Computed values

formula, method, remark, result
reaction Ru(C2H5)Cp(CO)2* → Ru(C2H4)Cp(CO)2* + H* on Ru(10-11), optB88-vdW//rev-vdW-DF2, the same calculation in rev-vdW-DF2 missed its lab check, activation energy from the adsorbed reactant 0.62 eV; transition-state energy relative to the gas-phase reactant -2.54 eV
BHOH* dissociation into BH* and OH* on Mo(321), RPBE//rev-vdW-DF2, -, activation energy from the adsorbed reactant 0.45 eV